Computed values

Ni2Cu7Zn3 (space group I4/mmm); r²SCAN; bulk modulus: 159 GPa
Ni2ZnGe (space group P4/mmm); r²SCAN; elastic constant (C11): 273 GPa; elastic constant (C12): 86.1 GPa; elastic constant (C13): 167 GPa; elastic constant (C33): 182 GPa; elastic constant (C44): 87.8 GPa; elastic constant (C66): 21.7 GPa
Sr2ScBi2 (space group Ibam); r2SCAN+rVV10; hole mass (along a): 1.2 m_e; hole mass (along c): 3.7 m_e
CrPd6Au (space group P4/mmm); r²SCAN; mean Bader charge (Cr): 1.06 e; mean Bader charge (Pd): -0.15 e; mean Bader charge (Au): -0.18 e